Relaxed structures from a DFT study of these cases:
- C on Si's site with added H near the interface of nitrided SiO2 on 4H-SiC(11-20)
- C on Si's site near the interface of nitrided SiO2 on 4H-SiC(11-20)

They can include metastable forms and reference structures, such as a clean host or a free molecule. Learned potentials proposed many of the starting structures, and made any amorphous part.

A periodic cell (C69H5N12O60Si106, net moment 1 μB), relaxed in r2SCAN:
252
Lattice="10.6618 0 0 0 10.0772 0 0.2082 1.0451 27.3764" pbc="T T T"
Si 2.621 0.18 0.598
C 2.71 2.143 0.562
Si 0.934 2.895 0.637
Si 8.001 0.416 0.726
Si 9.934 5.399 0.683
Si 6.184 7.83 0.715
C 6.288 9.704 0.702
Si 6.254 2.869 0.787
Si 4.573 5.301 0.78
Si 0.919 7.853 0.774
N 7.839 2.166 0.912
N 6.197 4.621 0.902
N 0.86 4.657 0.855
N 4.609 7.053 0.907
N 9.992 7.149 0.903
N 0.99 9.617 0.851
C 0.026 2.143 2.134
C 8.918 4.683 2.128
C 3.602 9.674 2.129
Si 0.059 0.253 2.171
Si 5.36 0.279 2.201
C 5.332 2.162 2.249
Si 3.567 2.76 2.204
Si 8.896 2.792 2.179
C 3.566 4.657 2.221
Si 1.802 5.288 2.207
Si 7.148 5.3 2.204
C 1.857 7.169 2.225
C 7.187 7.187 2.159
Si 3.629 7.768 2.209
Si 8.962 7.814 2.186
C 8.946 9.716 2.159
Si 2.701 0.236 3.712
Si 8.052 0.265 3.738
C 2.677 2.135 3.728
Si 0.901 2.768 3.725
Si 9.804 5.3 3.732
Si 6.279 7.816 3.739
C 0.92 9.703 3.742
C 6.269 9.708 3.73
C 8.047 2.168 3.755
Si 6.255 2.784 3.767
C 0.917 4.661 3.752
C 6.268 4.678 3.766
Si 4.477 5.291 3.765
C 4.498 7.192 3.768
C 9.811 7.201 3.757
Si 0.938 7.81 3.759
Si 0.041 0.257 5.286
Si 5.376 0.258 5.273
C 5.364 2.154 5.293
C 10.694 2.151 5.278
Si 3.582 2.77 5.277
Si 8.921 2.779 5.295
C 3.586 4.659 5.293
C 8.921 4.669 5.281
Si 1.807 5.291 5.289
Si 7.146 5.302 5.3
C 1.819 7.189 5.293
C 7.153 7.196 5.286
Si 3.599 7.815 5.29
Si 8.928 7.817 5.295
C 3.595 9.704 5.265
C 8.926 9.706 5.284
Si 2.701 0.26 6.813
Si 8.035 0.261 6.825
C 2.699 2.153 6.822
C 8.031 2.156 6.835
Si 0.922 2.776 6.82
Si 6.253 2.784 6.829
C 0.922 4.663 6.828
C 6.257 4.672 6.838
Si 4.477 5.297 6.829
Si 9.81 5.298 6.827
C 4.478 7.194 6.828
C 9.811 7.192 6.836
Si 0.924 7.815 6.826
Si 6.256 7.818 6.825
C 0.926 9.704 6.83
C 6.257 9.707 6.813
Si 5.367 10.347 8.344
C 5.365 2.166 8.362
C 10.698 2.151 8.363
Si 3.587 2.783 8.366
Si 8.922 2.776 8.374
C 3.588 4.669 8.364
C 8.922 4.664 8.37
Si 1.809 5.297 8.364
Si 7.148 5.304 8.379
C 1.802 7.193 8.361
C 7.147 7.195 8.366
Si 3.584 7.821 8.359
Si 8.918 7.812 8.374
C 3.587 9.712 8.356
C 8.925 9.703 8.37
Si 10.699 10.335 8.374
C 2.697 2.161 9.915
C 8.031 2.15 9.919
Si 0.917 2.774 9.906
Si 6.256 2.795 9.9
C 0.922 4.662 9.903
C 6.269 4.69 9.926
Si 4.489 5.306 9.893
Si 9.8 5.288 9.92
C 4.484 7.201 9.88
C 9.775 7.183 9.929
Si 0.913 7.808 9.903
Si 6.249 7.832 9.9
C 0.922 9.701 9.927
C 6.259 9.714 9.865
Si 2.697 10.342 9.902
Si 8.035 10.333 9.905
C 10.691 2.142 11.45
C 5.377 2.166 11.423
C 3.632 4.69 11.44
Si 1.84 5.284 11.426
C 1.836 7.189 11.399
Si 3.621 7.827 11.417
C 3.583 9.721 11.437
Si 5.367 10.34 11.383
Si 3.594 2.793 11.455
Si 8.899 2.755 11.474
C 8.902 4.664 11.471
Si 7.115 5.339 11.509
Si 8.9 7.801 11.495
C 8.939 9.687 11.463
Si 10.709 10.321 11.483
C 7.032 7.288 11.551
C 6.044 7.987 12.55
C 4.701 7.284 12.915
C 6.239 9.527 12.869
C 2.674 2.151 13.035
Si 0.906 2.735 13.004
Si 6.251 2.775 12.988
C 0.953 4.631 12.972
Si 4.559 5.338 12.985
Si 9.852 5.267 12.983
C 9.895 7.167 12.982
Si 1.016 7.768 12.973
Si 7.996 10.242 12.955
Si 2.712 10.344 13.001
C 7.999 2.075 13.053
C 6.298 4.658 13.062
C 0.949 9.663 13.085
N 5.235 2.08 14.231
N 2.119 7.075 14.171
N 10.603 1.984 14.32
N 3.562 4.63 14.288
Si 5.358 10.387 14.329
Si 1.954 5.351 14.392
Si 3.69 7.818 14.42
N 8.999 9.549 14.433
Si 9.013 2.732 14.542
Si 3.679 2.869 14.454
Si 8.957 7.629 14.525
C 3.658 9.674 14.476
C 9.058 4.604 14.573
Si 7.283 5.374 14.566
N 7.432 7.03 14.614
Si 10.687 10.34 14.572
H 8.451 9.831 15.255
H 3.166 10.009 15.397
O 6.41 10.104 15.535
O 1.035 5.073 15.726
H 8.459 2.178 15.802
O 6.478 4.706 15.83
O 9.923 7.065 15.754
Si 10.096 5.43 15.924
O 4.233 7.298 15.86
O 3.156 2.525 15.976
O 0.453 9.899 16.097
O 4.16 4.665 17.148
Si 6.418 10.006 17.131
Si 5.761 4.98 17.229
Si 3.333 3.305 17.405
O 9.617 4.982 17.407
Si 4.693 7.548 17.381
O 7.838 9.379 17.538
O 5.193 9.076 17.586
O 6.399 1.399 17.745
O 5.89 6.514 17.714
Si 0.568 9.952 17.736
O 1.898 3.553 18.081
O 0.404 1.417 18.151
O 6.383 3.971 18.325
O 1.999 9.415 18.257
O 3.479 7.314 18.426
O 4.201 2.455 18.492
O 10.111 9.115 18.571
Si 5.805 2.522 18.722
Si 0.964 2.638 19.032
Si 9.909 4.988 18.993
Si 8.551 9.266 18.988
O 0.466 6.017 19.31
Si 2.799 8.476 19.318
O 10.346 3.51 19.486
O 7.897 7.995 19.738
O 8.642 5.473 19.889
O 8.272 10.557 19.936
O 3.995 9.278 20.05
O 6.268 2.244 20.227
O 1.846 2.128 20.28
O 1.825 7.884 20.474
Si 0.682 6.78 20.725
Si 8.446 6.853 20.737
Si 7.213 1.161 20.968
O 9.914 7.405 21.192
Si 4.583 9.743 21.478
O 6.175 10.094 21.486
O 3.765 1.003 21.838
Si 2.375 1.806 21.757
O 1.045 5.716 21.896
O 7.477 6.626 22.005
O 8.066 1.952 22.1
O 1.189 0.957 22.477
O 4.298 8.556 22.537
O 2.675 3.141 22.629
O 9.692 4.112 22.631
O 7.015 4.216 22.907
Si 8.335 3.271 23.016
Si 0.188 5.152 23.155
Si 6.853 5.793 23.266
O 5.315 6.294 23.544
Si 4.938 7.865 23.847
O 10.19 6.363 23.971
O 6.387 8.524 24.065
Si 1.027 10.836 24.074
Si 2.325 3.382 24.191
O 1.212 4.533 24.231
O 10.138 10.719 24.442
O 8.584 2.785 24.549
O 1.911 9.578 24.528
O 7.701 5.976 24.644
O 1.655 2.053 24.823
O 8.883 8.257 25.043
O 7.56 10.522 25.006
O 3.605 3.748 25.089
Si 9.1 6.658 25.107
O 4.004 8.209 25.14
Si 8.892 1.336 25.188
Si 7.429 8.934 25.2
Si 2.849 9.165 25.777
Si 4.035 4.004 26.622
O 9.528 6.13 26.578
O 6.908 8.409 26.63
O 3.386 10.49 26.618
O 9.155 1.333 26.777
O 5.587 3.487 26.834
H 0.399 3.629 26.778
O 4.101 5.633 26.846
O 1.878 8.371 26.802
H 5.956 11.094 27.187

A periodic cell (C69H5N12O60Si106, net moment 1 μB), relaxed in r2SCAN:
252
Lattice="10.6618 0 0 0 10.0772 0 0.2082 1.0451 27.3764" pbc="T T T"
Si 2.625 0.179 0.598
C 2.714 2.142 0.562
Si 0.939 2.895 0.638
Si 8.004 0.415 0.73
Si 9.94 5.398 0.689
Si 6.188 7.83 0.714
C 6.291 9.704 0.701
Si 6.26 2.869 0.789
Si 4.577 5.301 0.782
Si 0.922 7.853 0.774
N 0.993 9.618 0.849
N 7.845 2.165 0.911
N 6.202 4.622 0.902
N 0.865 4.657 0.856
N 4.612 7.053 0.904
N 9.996 7.15 0.902
C 0.03 2.143 2.134
C 8.921 4.684 2.129
C 3.606 9.675 2.128
Si 0.063 0.254 2.171
Si 5.363 0.28 2.201
C 5.336 2.163 2.249
Si 3.571 2.76 2.206
Si 8.9 2.793 2.181
C 3.57 4.658 2.222
Si 1.806 5.289 2.208
Si 7.152 5.301 2.205
C 1.861 7.17 2.223
C 7.191 7.188 2.158
Si 3.633 7.769 2.209
Si 8.966 7.815 2.186
C 8.949 9.717 2.159
Si 2.704 0.237 3.712
Si 8.055 0.266 3.739
C 2.68 2.136 3.729
Si 0.904 2.77 3.726
Si 9.807 5.301 3.734
Si 6.282 7.818 3.739
C 0.923 9.705 3.741
C 6.271 9.71 3.73
C 8.05 2.169 3.754
Si 6.258 2.786 3.769
C 0.92 4.663 3.752
C 6.271 4.68 3.766
Si 4.48 5.293 3.766
C 4.501 7.194 3.767
C 9.814 7.202 3.756
Si 0.941 7.812 3.758
Si 0.043 0.26 5.285
Si 5.378 0.26 5.273
C 5.367 2.156 5.293
C 10.697 2.154 5.278
Si 3.585 2.772 5.279
Si 8.923 2.782 5.296
C 3.588 4.662 5.294
C 8.923 4.672 5.281
Si 1.81 5.293 5.29
Si 7.148 5.305 5.3
C 1.822 7.191 5.291
C 7.156 7.199 5.285
Si 3.601 7.818 5.29
Si 8.931 7.82 5.295
C 3.597 9.707 5.265
C 8.928 9.709 5.282
Si 2.703 0.263 6.814
Si 8.038 0.264 6.825
C 2.7 2.156 6.823
C 8.033 2.159 6.835
Si 0.924 2.779 6.822
Si 6.255 2.787 6.83
C 0.924 4.666 6.827
C 6.259 4.676 6.838
Si 4.479 5.3 6.83
Si 9.812 5.301 6.828
C 4.48 7.197 6.826
C 9.813 7.196 6.834
Si 0.926 7.819 6.824
Si 6.259 7.823 6.824
C 0.928 9.708 6.828
C 6.259 9.711 6.812
Si 5.371 10.351 8.345
C 5.367 2.17 8.362
C 10.699 2.155 8.363
Si 3.589 2.786 8.368
Si 8.922 2.78 8.377
C 3.589 4.673 8.365
C 8.923 4.668 8.369
Si 1.809 5.301 8.363
Si 7.15 5.309 8.378
C 1.804 7.196 8.358
C 7.148 7.2 8.364
Si 3.584 7.826 8.356
Si 8.92 7.819 8.373
C 3.59 9.717 8.357
C 8.927 9.709 8.365
Si 10.701 10.339 8.374
C 2.698 2.167 9.919
C 8.033 2.156 9.92
Si 0.915 2.777 9.91
Si 6.26 2.799 9.9
C 0.921 4.665 9.9
C 6.269 4.696 9.925
Si 4.491 5.31 9.892
Si 9.798 5.294 9.92
C 4.486 7.205 9.876
C 9.775 7.189 9.926
Si 0.91 7.814 9.897
Si 6.253 7.84 9.898
C 0.925 9.706 9.923
C 6.262 9.72 9.862
Si 2.699 10.348 9.905
Si 8.042 10.338 9.91
C 5.381 2.173 11.424
C 3.628 4.692 11.445
Si 1.834 5.289 11.42
C 1.835 7.194 11.396
Si 3.614 7.842 11.398
C 3.593 9.732 11.443
Si 5.385 10.345 11.387
C 10.693 2.145 11.45
Si 3.598 2.792 11.458
Si 8.897 2.754 11.484
C 8.9 4.668 11.468
Si 7.12 5.349 11.504
C 7.034 7.296 11.547
Si 8.904 7.82 11.497
C 8.933 9.701 11.453
Si 10.705 10.321 11.483
C 6.053 8 12.547
C 4.711 7.292 12.902
C 6.252 9.537 12.87
Si 0.889 2.722 13.019
Si 6.265 2.781 12.986
C 0.945 4.627 12.961
Si 4.564 5.344 12.965
Si 9.844 5.289 12.978
C 9.882 7.172 12.984
Si 0.985 7.793 12.953
Si 8.051 10.222 13.032
Si 2.709 10.347 13.008
C 8.002 2.084 13.062
C 2.676 2.163 13.053
C 6.298 4.672 13.062
C 0.963 9.678 13.081
N 5.231 2.096 14.227
N 2.109 7.086 14.157
N 10.589 1.983 14.327
N 3.565 4.681 14.326
Si 3.654 7.84 14.323
Si 5.379 10.4 14.32
Si 1.913 5.357 14.362
N 9.024 9.552 14.372
Si 3.685 2.883 14.456
Si 7.308 5.41 14.548
Si 8.932 7.761 14.535
C 3.678 9.663 14.511
Si 9.007 2.743 14.552
C 9.061 4.627 14.568
N 7.426 7.062 14.625
Si 10.596 10.309 14.563
H 3.162 9.999 15.417
O 6.424 10.163 15.524
O 1.023 5.122 15.72
O 9.906 7.119 15.748
H 8.442 2.241 15.826
O 6.492 4.729 15.821
H 4.032 6.101 15.774
Si 10.073 5.492 15.906
O 4.184 7.087 15.864
O 3.181 2.555 15.991
O 0.483 9.89 16.078
Si 6.441 9.968 17.09
O 4.218 4.681 17.157
Si 5.846 4.931 17.251
Si 3.352 3.322 17.418
O 9.608 5.036 17.399
O 5.157 9.021 17.427
Si 4.731 7.492 17.459
O 7.795 9.29 17.579
Si 0.572 9.946 17.704
O 6.361 1.306 17.816
O 5.932 6.475 17.751
O 0.469 1.417 18.13
O 1.925 3.59 18.09
O 1.995 9.371 18.248
O 6.451 3.901 18.316
O 3.485 7.276 18.44
O 4.215 2.488 18.514
O 10.108 9.143 18.57
Si 5.818 2.478 18.751
Si 0.978 2.65 19.017
Si 9.916 5.003 18.978
Si 8.552 9.26 19.002
O 0.482 6.017 19.317
Si 2.794 8.462 19.323
O 10.345 3.513 19.443
O 7.915 8 19.79
O 8.657 5.478 19.895
O 8.274 10.564 19.937
O 4.031 9.24 20.019
O 1.844 2.155 20.283
O 6.268 2.245 20.264
O 1.848 7.867 20.492
Si 0.698 6.763 20.74
Si 8.468 6.846 20.765
Si 7.221 1.15 20.983
O 9.938 7.393 21.217
Si 4.591 9.72 21.464
O 6.179 10.077 21.485
O 3.754 0.975 21.794
Si 2.377 1.803 21.751
O 1.06 5.691 21.903
O 7.496 6.608 22.026
O 8.073 1.934 22.119
O 1.192 0.958 22.475
O 4.303 8.537 22.526
O 2.705 3.122 22.636
O 9.699 4.096 22.63
O 7.02 4.201 22.918
Si 8.342 3.258 23.027
Si 0.195 5.133 23.161
Si 6.859 5.777 23.283
O 5.321 6.285 23.547
Si 4.943 7.857 23.846
O 10.192 6.342 23.975
O 6.39 8.519 24.062
Si 1.036 10.829 24.073
Si 2.342 3.368 24.195
O 1.222 4.513 24.23
O 10.148 10.712 24.445
O 1.921 9.569 24.519
O 8.598 2.78 24.56
O 7.703 5.96 24.661
O 1.669 2.04 24.824
O 8.886 8.245 25.034
O 7.571 10.515 24.999
O 3.617 3.744 25.092
Si 9.105 6.646 25.113
O 4.007 8.205 25.135
Si 8.902 1.327 25.194
Si 7.434 8.928 25.197
Si 2.854 9.162 25.776
Si 4.042 4.003 26.627
O 9.535 6.125 26.583
O 6.913 8.408 26.628
O 3.389 10.487 26.616
O 9.16 1.323 26.781
O 5.594 3.486 26.835
H 0.405 3.63 26.778
O 4.106 5.632 26.846
O 1.879 8.37 26.798
H 5.961 11.095 27.187

A periodic cell (C69H5N12O60Si106, charge +1), relaxed in HSE06:
252
Lattice="10.6618 0 0 0 10.0772 0 0.2082 1.0451 27.3764" pbc="T T T"
Si 2.63 0.173 0.611
C 2.721 2.136 0.581
Si 8.01 0.414 0.737
Si 0.948 2.89 0.654
Si 9.947 5.394 0.694
Si 6.198 7.823 0.73
C 6.299 9.697 0.72
Si 6.261 2.862 0.805
Si 4.587 5.291 0.799
Si 0.934 7.849 0.789
N 7.844 2.159 0.937
N 0.869 4.65 0.875
N 6.207 4.612 0.926
N 4.628 7.042 0.931
N 10.011 7.141 0.925
N 1.003 9.61 0.872
C 0.036 2.136 2.149
C 8.929 4.677 2.141
C 3.615 9.666 2.142
Si 0.071 0.247 2.182
Si 5.371 0.272 2.212
Si 3.576 2.751 2.213
Si 8.907 2.786 2.191
C 3.576 4.649 2.238
Si 1.813 5.281 2.217
Si 7.161 5.293 2.217
C 1.873 7.162 2.239
C 7.203 7.18 2.177
Si 3.645 7.76 2.22
Si 8.978 7.807 2.197
C 8.959 9.709 2.169
C 5.34 2.154 2.267
Si 2.713 0.228 3.714
Si 8.064 0.259 3.739
C 2.686 2.127 3.74
Si 0.912 2.761 3.73
Si 9.816 5.293 3.735
Si 6.294 7.808 3.746
C 6.282 9.7 3.742
C 8.058 2.161 3.767
Si 6.267 2.777 3.774
C 0.928 4.654 3.763
C 6.279 4.671 3.78
Si 4.489 5.284 3.77
C 4.514 7.184 3.781
C 9.826 7.194 3.77
Si 0.952 7.804 3.763
C 0.933 9.696 3.753
Si 0.053 0.252 5.285
Si 5.388 0.252 5.273
C 0.043 2.145 5.286
C 5.375 2.147 5.303
Si 3.593 2.763 5.277
Si 8.933 2.773 5.296
C 3.598 4.652 5.3
C 8.933 4.663 5.288
Si 1.821 5.285 5.29
Si 7.16 5.295 5.303
C 1.835 7.182 5.301
C 7.169 7.189 5.301
Si 3.612 7.81 5.291
Si 8.943 7.812 5.297
C 3.608 9.698 5.271
C 8.939 9.7 5.288
C 2.709 2.147 6.826
C 8.041 2.15 6.84
Si 0.933 2.77 6.817
Si 6.266 2.778 6.827
C 0.934 4.658 6.831
C 6.269 4.667 6.846
Si 4.49 5.29 6.824
Si 9.824 5.292 6.823
C 4.494 7.187 6.833
C 9.825 7.186 6.841
Si 0.938 7.81 6.821
Si 6.268 7.814 6.826
C 0.939 9.699 6.832
C 6.271 9.701 6.818
Si 2.712 10.333 6.806
Si 8.049 10.334 6.818
Si 3.591 7.818 8.344
Si 5.377 10.345 8.332
C 10.709 2.146 8.363
C 5.375 2.16 8.364
Si 3.596 2.777 8.359
Si 8.935 2.77 8.368
C 3.599 4.665 8.362
C 8.935 4.659 8.371
Si 1.819 5.291 8.357
Si 7.164 5.291 8.374
C 1.816 7.187 8.361
C 7.167 7.186 8.386
Si 8.94 7.812 8.368
C 3.601 9.707 8.355
C 8.938 9.699 8.364
Si 10.712 10.332 8.366
C 8.041 2.147 9.914
C 2.708 2.157 9.912
Si 0.925 2.769 9.9
Si 6.271 2.781 9.891
C 0.934 4.658 9.9
C 6.276 4.681 9.924
Si 4.497 5.296 9.877
Si 9.813 5.282 9.91
C 4.497 7.195 9.875
C 9.793 7.179 9.929
Si 0.931 7.808 9.891
Si 6.246 7.839 9.87
C 0.936 9.697 9.921
C 6.272 9.709 9.864
Si 2.705 10.341 9.886
Si 8.056 10.333 9.893
C 5.393 2.148 11.425
C 10.699 2.141 11.441
Si 3.599 2.779 11.449
C 3.647 4.682 11.427
Si 1.85 5.272 11.417
C 1.859 7.18 11.399
Si 3.621 7.838 11.378
C 3.599 9.717 11.428
C 8.946 9.696 11.436
Si 5.372 10.333 11.36
Si 8.906 2.741 11.47
C 8.907 4.664 11.463
Si 7.121 5.313 11.489
Si 8.93 7.827 11.475
Si 10.72 10.318 11.473
C 7.029 7.291 11.596
C 6.085 7.969 12.571
C 4.768 7.293 12.915
C 6.264 9.463 12.871
C 8.01 2.063 13.049
C 2.68 2.154 13.023
Si 0.902 2.723 13
Si 6.271 2.746 12.981
C 0.962 4.626 12.961
Si 4.566 5.315 12.958
Si 9.868 5.269 12.961
C 9.893 7.156 12.967
Si 1.025 7.784 12.956
Si 8.076 10.211 13.004
Si 2.704 10.349 12.983
C 6.313 4.645 13.052
C 0.961 9.671 13.067
N 2.144 7.079 14.143
N 5.243 2.066 14.217
N 10.596 1.985 14.305
N 3.575 4.637 14.263
Si 5.342 10.379 14.321
Si 3.685 2.867 14.44
Si 1.962 5.356 14.369
Si 3.685 7.847 14.409
N 9.039 9.543 14.352
Si 9.019 2.726 14.537
Si 7.306 5.304 14.539
Si 9.049 7.784 14.504
C 3.641 9.687 14.453
C 9.064 4.63 14.554
N 7.479 7.044 14.573
Si 10.623 10.321 14.563
H 6.779 7.527 15.12
H 3.145 10.024 15.371
O 6.375 10.016 15.503
O 1.031 5.118 15.697
O 9.904 7.103 15.735
H 8.45 2.236 15.808
O 6.467 4.81 15.823
O 4.321 7.331 15.809
Si 10.1 5.473 15.914
O 3.169 2.548 15.957
O 0.474 9.9 16.071
O 4.154 4.681 17.129
Si 6.415 10.017 17.106
Si 5.741 5.017 17.239
Si 3.337 3.314 17.397
O 9.616 5.038 17.387
Si 4.671 7.592 17.377
O 6.408 1.438 17.647
O 5.159 9.118 17.568
O 7.783 9.344 17.565
O 5.869 6.554 17.705
Si 0.554 9.958 17.714
O 0.413 1.423 18.127
O 1.906 3.546 18.067
O 6.392 3.99 18.285
O 1.972 9.418 18.267
O 3.432 7.331 18.364
O 4.225 2.466 18.458
O 10.084 9.129 18.531
Si 5.829 2.529 18.674
Si 0.956 2.641 19.019
Si 9.904 5.001 18.981
Si 8.538 9.264 18.992
O 0.47 6.003 19.316
Si 2.774 8.47 19.314
O 10.324 3.51 19.426
O 7.906 7.995 19.756
O 8.638 5.482 19.87
O 8.274 10.559 19.93
O 3.998 9.226 20.042
O 6.295 2.242 20.167
O 1.815 2.16 20.289
O 1.824 7.858 20.468
Si 0.682 6.759 20.736
Si 8.45 6.847 20.745
Si 7.213 1.168 20.953
O 9.919 7.387 21.196
Si 4.578 9.736 21.461
O 6.161 10.112 21.456
O 3.746 0.994 21.776
Si 2.368 1.811 21.753
O 1.041 5.698 21.904
O 7.483 6.613 22.007
O 8.048 1.967 22.086
O 1.195 0.96 22.484
O 4.312 8.573 22.544
O 2.704 3.126 22.638
O 9.684 4.109 22.645
O 7.009 4.219 22.92
Si 8.324 3.27 23.02
Si 0.188 5.139 23.167
Si 6.855 5.796 23.276
O 5.322 6.307 23.546
Si 4.944 7.876 23.853
O 10.203 6.348 23.993
O 6.392 8.524 24.084
Si 1.032 10.838 24.081
Si 2.343 3.373 24.195
O 1.22 4.513 24.225
O 8.569 2.77 24.545
O 1.904 9.577 24.543
O 10.145 10.73 24.453
O 7.71 5.977 24.649
O 1.673 2.047 24.825
O 7.57 10.51 25.029
O 3.608 3.748 25.109
Si 9.109 6.651 25.119
O 4.003 8.219 25.14
O 8.89 8.247 25.058
Si 8.893 1.333 25.196
Si 7.438 8.925 25.216
Si 2.849 9.167 25.783
Si 4.045 4 26.638
O 9.537 6.13 26.594
O 3.386 10.486 26.634
O 6.922 8.406 26.65
O 9.156 1.346 26.785
H 0.415 3.626 26.795
O 1.889 8.372 26.817
O 5.593 3.481 26.858
O 4.114 5.624 26.871
H 5.968 11.085 27.204
